## wolframite-type ScTaO4 (P2/c), (001) surface, 10.3 Å film
PBEsol results
ionization energy: 6.74 eV

## monoclinic GaAlO3 (C2/m), (001) surface, 5.5 Å film
HSE06@PBE results
ionization energy: 8.32 eV

## Sn2SSe (Pmc21), sheet, 1 layer
PBE0@PBE results
ionization energy: 5.02 eV

## InGaAl2N4 (I-4), (100) surface, 11.3 Å film
PBEsol results
ionization energy: 4.92 eV

## In2Ga2S3Te (Cm), sheet, 2 layers
PBE+D3(BJ) results
remark: doubtful
ionization energy: 5.39 eV

## MnNiCl₄, 2D sheet
PBE results
ionization energy: 6.19 eV

## magnesium metasilicate (C2/m, monoclinic), (001) face, 22.1 Å slab
revPBE results
ionization energy: 5.77 eV

## rutile hafnia (P4₂/mnm, tetragonal), (001) face, 8.1 Å slab
LDA results
ionization energy: 5.30 eV

## β-silicon nitride, (0001) face, 4.4 Å slab
r2SCAN results
ionization energy: 6.00 eV

## Sc₄InN₅ (Immm, orthorhombic), (010) face, 4.5 Å slab
r2SCAN results
ionization energy: 3.95 eV

## ZrSiC₂ (P3m1, trigonal), (112̄0) face, 6.6 Å slab
PBEsol results
ionization energy: 3.93 eV

## Al2GeSiO7 (Cm), (010) surface, 11.8 Å film
PBEsol results
ionization energy: 7.14 eV

## chromium silicon telluride (R3̄, rhombohedral), 2D sheet, thickness 1 layer
r2SCAN results
ionization energy: 5.15 eV

## HfTiS₂Se₂ (Pm, monoclinic), 2D sheet, thickness 1 layer
PBE+D3(BJ) results
ionization energy: 5.48 eV

## chalcopyrite magnesium silicon phosphide (I4̄2d, tetragonal), (110) face, 12.2 Å slab
r2SCAN results
ionization energy: 5.64 eV

## SrCaPCl (P4/mmm, tetragonal), (110) face, 6.1 Å slab
PBEsol+D3(BJ) results
ionization energy: 3.65 eV

## SnGe (P21/m), (010) surface, 4.4 Å film, hydrogen-capped
r2SCAN results
ionization energy: 5.08 eV

## PbCdBr4 (P2/m), sheet, 1 layer
HSE06@PBE results
ionization energy: 7.34 eV

## Te₂GeO₆ (P2₁/c, monoclinic), (010) face, 13.8 Å slab
PBE+D3 results
ionization energy: 6.44 eV

## Cd3Zn2S5 (Cm), (010) surface, 8.1 Å film
HSEsol results
ionization energy: 6.72 eV

## Al2TeSe (R3m), sheet, 2 layers
HSE06 results
remark: doubtful
ionization energy: 5.54 eV

## hexagonal lanthanum(III) chloride, (0001) face, 10.8 Å slab
HSE06 results
ionization energy: 7.78 eV

## MgHgZnTe₃ (P3m1, trigonal), (112̄0) face, 6.7 Å slab
HSE06@PBE results
ionization energy: 5.70 eV

## SnSiO₄ (C222₁, orthorhombic), (110) face, 15.3 Å slab
PBEsol results
ionization energy: 8.32 eV

## ZrO2, (100) film, about 8 Å thick, with Se for the outermost O
r2SCAN+rVV10 results
remark: doubtful: the cells may differ in a second way, such as a distortion that only some of them made, so their differences needn't come from the stated change
ionization energy: 6.79 eV

## 3R-molybdenum diselenide, 2D sheet, thickness 1 layer
LDA results
ionization energy: 5.57 eV

## CuPt-ordered In₂AsSb (R3m, rhombohedral), (112̄0) face, 8.9 Å slab
r2SCAN+D3(BJ) results
ionization energy: 4.96 eV

## B₃Al₂As₅ (C2, monoclinic), (100) face, 12.4 Å slab
r2SCAN results
ionization energy: 4.78 eV

## YNbO4 (P2/c), (001) surface, 5.3 Å film
PBEsol results
ionization energy: 7.27 eV

## In4AlGaAs6 (Cm), (010) surface, 18.9 Å film
HSEsol results
ionization energy: 5.23 eV

## GeSiO₄ (Cc, monoclinic), (010) face, 8.9 Å slab
HSE06@PBE results
ionization energy: 9.77 eV

## orthorhombic zinc silicon nitride, (100) face, 13.1 Å slab
PBE results
ionization energy: 5.63 eV